Q: What does PBE0-1/3 give for tetragonal Cd4SSe2Te in P-4m2 (uniaxial strain ∥ [001]: +1%, transverse dimensions constant)?
A: The theoretical minimum vertical band gap is 2.552 eV.

Q: What does PBEsol+DMFT give for CoRuAl in I4mm?
A: The largest screened d-shell local moment in the paramagnetic phase is 0.700 Bohr magnetons, the largest instantaneous d-electron local moment is 1.546 Bohr magnetons and the m*/m_band is 1.891.

Q: What does PBEsol give for UIr2Ge2 in I4/mmm (+3% biaxial strain in the (001) plane) (remark: not the ground state)?
A: The lowest zone-centre optic mode frequency (negative when imaginary) is 83.33 cm^-1.

Task: estimate the PBEsol result for monoclinic NaTe3 in C2/m.
Answer: average Na-site bond length (9 nearest neighbors) 3.531 angstrom

Q: What does PBEsol give for tetragonal MgCdY6In4 in P4/mmm?
A: The c33 is 76.69 GPa, the c44 is 53.21 GPa, the Poisson's ratio νH in the Hill approximation is 0.292, the longitudinal sound speed in the polycrystalline material is 4.060 km s⁻¹, the speed of sound (shear waves, polycrystal) is 2.200 km s⁻¹ and the Debye temperature ΘD from the average sound velocity is 248.3 K.

Q: What does r2SCAN give for AcAgTeO6 in P312?
A: The reflectivity R(λ = 589 nm) is 25.17 %, the refractive index at 589 nm is 1.805, the optical extinction coefficient at a wavelength of 589 nm is 1.334, the refractive index at 193 nm is 1.807 and the optical extinction coefficient at a wavelength of 193 nm is 0.385.

Q: What does SevenNet-0+D3(BJ) (machine-learned potential) give for triclinic C6H6Ga2F2O4 in P-1?
A: The volume per atom is 10.7 Å^3/atom.

Task: estimate the PBEsol+DMFT result for K2NiF4-type La2NiO4 (+3% [001] uniaxial strain) (remark: not the ground state).
Answer: largest screened d-shell local moment in the paramagnetic phase 1.821 Bohr magnetons and largest instantaneous d-electron local moment 1.877 Bohr magnetons

Q: What does AM05 give for orthorhombic AgAu in Pmma?
A: The DOS within ~0.2 eV of EF is 0.289 states/eV per atom and the average electron speed at the Fermi level is 10.94 10⁵ m/s.

Task: estimate the rVV10 result for monoclinic C6FI2N3O6 in C2 (under 0.5 GPa pressure).
Answer: volume per atom 15.3 Å^3/atom

Task: estimate the LDA result for orthorhombic Hf4Zr2InBi2 in Amm2.
Answer: volume per atom 22.0 Å^3/atom

Task: estimate the r2SCAN result for monoclinic ScGaTa2O8 in Cm (remark: doubtful).
Answer: directionally averaged hole effective mass (harmonic mean) 2.803 mₑ

Q: What does HSE06 give for Fe3B in Pnma (+1.5% uniaxial strain along [001], other dimensions held)?
A: The DOS within ~0.4 eV of EF is 0.324 states/eV per atom, the spin polarisation of the electronic states near the Fermi level is -30.00 % and the largest single-site spin moment (m_max) is 3.077 Bohr magnetons.

Q: What does DD-PBE0 give for tetragonal XeF2 in I4/mmm (-1.5% [001] uniaxial strain)?
A: The theoretical minimum vertical band gap is 7.279 eV.

Task: estimate the PBEsol+U+SOC result for half-Heusler TbPtBi.
Answer: net magnetic moment μ 1.99 Bohr magnetons per atom

Q: What does HSE06 give for gamma-MnS (under 1.5 GPa pressure) (remark: not the ground state; doubtful)?
A: The theoretical electronic band gap is 1.70 eV.

Task: estimate the SevenNet-l3i5 (machine-learned potential) result for NbGeAs in P4/nmm.
Answer: heat of formation -0.46 eV/atom

Task: estimate the LDA result for tetragonal HfZrAg in P4/mmm (remark: doubtful: it includes the strain energy of another functional's geometry).
Answer: ΔE relative to P4/nmm -0.21 meV atom⁻¹

Q: What does r2SCAN give for Ga2Al2PAs3 in P3m1?
A: The theoretical electronic band gap is 1.52 eV.

Task: estimate the r2SCAN result for tetragonal VMnAl2 in P4/mmm (remark: doubtful; without LO-TO splitting).
Answer: maximum zone-center phonon frequency (no LO-TO splitting) 331 cm^-1

Task: estimate the HSE06 result for tetragonal BaMoO4 in I4_1/amd.
Answer: lattice constant a 8.021 angstrom, cell parameter along the c axis 7.136 angstrom, density ρ 4.301 g/cm^3 and mean nearest-neighbour distance 1.918 angstrom
In experiments on BaMoO4 (scheelite, I41/a), the density is 4.87 g/cm³ (X-ray density, X-ray diffraction).

Task: estimate the PBEsol result for cubic CaLa2O4 in Fd-3m.
Answer: εs 17.8

Task: estimate the PBEsol result for tetragonal TiRuFe2 in P4/mmm (remark: not the ground state).
Answer: net magnetic moment μ 0.95 Bohr magnetons per atom

Task: estimate the LDA result for Sc7Ge2Te2 in Imm2 (+1.5% uniaxial strain along [001]).
Answer: DOS within ~0.4 eV of EF 1.053 states/eV per atom